Computed values

Compound  Space group  Case  Theory  Cell volume per atom [Å³/atom]
Sn3Ge12Si  P3m1  -  SCAN+rVV10  24.5
La3Au2  R-3c  -  HISS  30.7
Ga8TeSe4S3  P3m1  at 4 GPa  rev-vdW-DF2  22.1
rhombohedral C4Cl3CoO4Ge  R3  -  HSE06+D3  20.4